rhombohedral AgP2BiSe6 in R-3, no. 148, atomically thin sheet, 3 layers / r2SCAN+D3(BJ) / cleavage energy: 0.31 J m⁻²
orthorhombic platinum nickel germanide (PtNiGe2) in Pmn2_1, no. 31, (010) surface plane, 5.6 Å film / DFT-PBE / electronic DOS in a window of about ±0.2 eV centered on the Fermi energy: 0.595 states/eV per atom
Au2Cu in P-3m1, (0001) surface, 19.8 Å film / DFT (LDA) (remark: doubtful: it includes the strain energy of another functional's geometry) / surface formation energy: 0.97 J m⁻²
rhombohedral lead cadmium telluride (PbCdTe2) in R-3m, no. 166, Al_Cd center, 25% Al / DFT-PBE / electronic DOS in a window of about ±0.4 eV centered on the Fermi energy: 0.201 states/eV per atom
Ni2Cu3 in C2/m, (100) surface, 3.6 Å film / DFT (LDA) / magnetization M: 0.17 μ_B/atom
cubic intermetallic ThTl3 in Pm-3m, no. 221 / DFT-r2SCAN / cell volume per atom: 27.7 Å^3/atom
Mn2ZnS3 in Immm, (001) surface, 10.7 Å film / HSE03 (remark: not the ground state) / magnetization M: 1.67 μ_B/atom
GeSe2 in I-42d, (110) surface, 12.8 Å film / DFT-PBE / ionisation energy: 6.12 eV
hexagonal intermetallic SrGaAl(11-20) in P-6m2, no. 187, 10.9 Å film / PW91 / electronic DOS in a window of about ±0.2 eV centered on the Fermi energy: 0.870 states/eV per atom
cubic intermetallic GdLi in Pm-3m, no. 221 / DFT-PBEsol (remark: doubtful) / electronic DOS in a window of about ±0.2 eV centered on the Fermi energy: 1.503 states/eV per atom / spin polarization ratio near the Fermi energy: -25.56 %
Ga3AlN2As2 in Cmm2, neutral Ga vacancy (site 2 of 2), 32-atom cell, from the pure elements / PET-MAD-S 1.6 (machine-learned potential) / E_f: 1.40 eV
monoclinic ordered In0.4Ga0.6As in Cm, no. 8 / DFT-r2SCAN / theoretical energy gap: 0.42 eV [experiment: In0.4Ga0.6As (alloy, F-43m): band gap 0.9 eV (polycrystal, direct, n-type, extrapolated to 0 K, optical absorption)]